First-principles data

## aqueous [Fe(H2NSO3)(H2O)5]²⁺, octahedral, sextet, ligand bound by 1 sulfuryl O; ligand, in any protonation state: sulfamate
B3LYP-D4/C-PCM with no outer waters results
bond length from Fe to the ligand's sulfuryl O: 1.964 Å
shortest Fe–O(water) distance: 2.049 Å
greatest iron–oxygen bond length to an aqua ligand: 2.056 Å